Calculated properties

reaction intermediate of Mo(CH₃)₃F₃ + Al(CH₃)₃ → Mo(CH₃)₄F₂ + Al(CH₃)₂F (ligand exchange, gas phase), singlet, with both the old and the new bonds | ωB97X-D3(BJ) | distance between the Mo and F atoms whose bond is broken in the reaction: 2.21 Å | Mayer bond order of the Mo–F bond broken in the reaction: 0.29 | distance between the Al and C atoms whose bond is broken in the reaction: 2.16 Å | Mayer bond order of the Al–C bond broken in the reaction: 0.47 | Mo-C bond distance (bond that forms during the reaction): 2.42 Å | Mo-C Mayer bond order (bond formed by the reaction): 0.65